First-principles data

crystal  case  theory  remark  quadrupole coupling C_Q of ¹¹⁵In [MHz]  field-gradient asymmetry η
amorphous InGaZnO4 of low density (4.75 g/cm³)  In atom (bonded to 5 O; 3.85 Å from the defect) at interstitial H (charge -1; as H on metal; nearest metals Ga at 1.5 Å, In at 3.0 Å, Ga at 3.2 Å, Ga at 3.4 Å and Ga at 3.5 Å)  r²SCAN  such values missed their lab check, which had only other elements; a learned potential made the glass; usually not the lowest form at this charge  -244  0.75